Simulation summary

In experiments on NaClO3 (P213), the electronic permittivity is 2.26 (square of refractive index, labelled sodium D line). With BLYP, we obtain for NaClO3 (sodium chlorate) (P2_13, no. 198) an ε∞ of 2.32.

With r²SCAN+D3, we obtain for antiferroelectric orthorhombic lead hafnate an ε∞ of 5.57.